At the r2SCAN meta-GGA level, Sr3In4Ge2 (space group C2/m) shows a states at the Fermi level of 0.19 per eV per atom.

According to r2SCAN meta-GGA, Na3In2(PO4)3 (space group C2/c) has a bulk over shear modulus of 1.92, a longitudinal sound speed of 6.10 km/s, a transverse sound speed of 3.38 km/s, a mean sound speed of 3.76 km/s, a Debye temperature of 490 K and a minimum lattice thermal conductivity of 1.4 W/(m K).

At the r²SCAN+rVV10 shifted to the HSE06 gap level, BaIr2F12 (space group P-1) shows a calculated onset above band gap of 0.02 eV, an onset of direct absorption at 10 per μm of 2.09 eV, a direct absorption at 589 nm of 14 per μm and an efficiency of an ideal solar cell 0.5 μm thick by direct absorption of 11.4 %.

At the r2SCAN meta-GGA level, Ca6AgAl (space group I4/mmm) shows a shear modulus of 14.8 GPa, a Young's modulus of 36.9 GPa, a Poisson ratio of 0.25, a density of 2.28 g/cm³, a hydrostatic bulk modulus of 24.2 GPa and a universal anisotropy index of 0.70.

At the r2SCAN meta-GGA level, Sr2Pd4AuGe3 (space group P-4m2) shows an absorption of a small sphere in water (400 to 700 nm) of 31 μm²/μm³ and an absorption of a small sphere in water (700 to 1350 nm) of 5.3 μm²/μm³.

At the r2SCAN meta-GGA level, V4AuZnC2 (space group P-6m2) shows a volume of 12 Å³/atom.

According to r2SCAN meta-GGA, Ti8Au2C3N3 (space group P-3m1) has a nearest neighbours (Ti–C) of 2.06 Å, a nearest neighbours (Ti–N) of 2.08 Å and a nearest neighbours (Ti–Au) of 2.85 Å.

According to r2SCAN meta-GGA, BaNi3Ga2 (space group C2/m) has a states at the Fermi level per eV per atom of its element (Ba 5d) of 0.39, a states at the Fermi level per eV per atom of its element (Ni 3d) of 0.59, a states at the Fermi level per eV per atom of its element (Ga 4s) of 0.047 and a states at the Fermi level per eV per atom of its element (Ga 4p) of 0.36.